We ran DFT (r2SCAN) on the 99Ru Mössbauer spectrum of CsRu2O8 (space group R-3m) and found that its Ru isomer shift relative to Ru metal is 0.92 mm/s, its electric quadrupole interaction parameter eQV_zz for ruthenium is -0.17 mm/s, its principal EFG component Vzz at the Ru site is -2.22 ×10²¹ V/m² and its EFG asymmetry parameter η at the Ru site is 0.01. When the 99Ru Mössbauer spectrum of CaRuSi (space group P4/nmm) is calculated with DFT (r2SCAN), the Ru isomer shift relative to Ru metal is -0.33 mm/s, the electric quadrupole interaction parameter eQV_zz for ruthenium is 0.77 mm/s, the principal EFG component Vzz at the Ru site is 9.90 ×10²¹ V/m² and the EFG asymmetry parameter η at the Ru site is 0.00. When the 99Ru Mössbauer spectrum of Ba2RhRuO6 (space group C2/m, No. 12) is calculated with DFT (r2SCAN), the Ru isomer shift relative to Ru metal is -0.17 mm/s and the electric quadrupole interaction parameter eQV_zz for ruthenium is 0.03 mm/s. We ran DFT (r2SCAN) on the 99Ru Mössbauer spectrum of CaLa2Ru (space group R-3m, No. 166) and found that its Ru isomer shift relative to Ru metal is 0.35 mm/s, its electric quadrupole interaction parameter eQV_zz for ruthenium is -0.14 mm/s, its principal EFG component Vzz at the Ru site is -1.80 ×10²¹ V/m² and its EFG asymmetry parameter η at the Ru site is 0.00.